Simulation summary

At the DFT-HSE06 level, lithium incorporated on the magnesium sublattice complexed with lithium incorporated on the magnesium sublattice in B1 magnesium monoxide (charge -1, spin 1/2, about C2v symmetry, nucleus: Mg with 6 O at 2.09 to 2.17 Å, 4.59 Å from the atom with the most spin, mean of 2 alike) (remark: HSE06, which gave the structure, may spread the hole too far; the isotropic part lacks core polarization) shows an isotropic HFCC of magnesium-25 of 0.57 MHz and an axial component b of the ²⁵Mg hyperfine tensor (A∥ = A_iso + 2b) of -0.13 MHz.